Computed values

According to binary-encounter-Bethe (BEB) theory on Hartree-Fock orbitals with an ωB97M-V threshold, gaseous ScHEt2 (name: diethylhydridoscandium) (remark: not checked against measurements; Hartree-Fock's electronic state may differ from DFT's) has a peak total electron-impact ionization cross section of 15.7 Å² and an electron energy at the peak of the ionization cross section of 70 eV.
At the binary-encounter-Bethe (BEB) theory on Hartree-Fock orbitals with an ωB97M-V threshold level, gaseous HfCl3(NHtBu) (name: (tert-butylamido)trichlorohafnium) (remark: not checked against measurements; Hartree-Fock's electronic state may differ from DFT's) shows a peak total electron-impact ionization cross section of 24.6 Å² and an electron energy at the peak of the ionization cross section of 75 eV.